Within PBEsol on rescaled r2SCAN geometries, a free-standing 0.47 nm diameter [111] nanowire of Au in Fm-3m (7 atoms per repeat) (remark: this method missed its lab check on elements' work functions) is found to have a work function of 5.43 eV.
CH3C-covered Co(0001) (surface cell area 0.85 nm²) was studied in rev-vdW-DF2, where its φ (coverage 1.2 nm⁻²) equals 4.75 eV, its average net Bader charge on each adsorbate at 1.2 nm^-2 equals -0.40 e, its φ (coverage 3.5 nm⁻²) equals 4.16 eV, its average net Bader charge on each adsorbate at 3.5 nm^-2 equals -0.41 e, its φ (coverage 4.7 nm⁻²) equals 3.96 eV and its average net Bader charge on each adsorbate at 4.7 nm^-2 equals -0.41 e.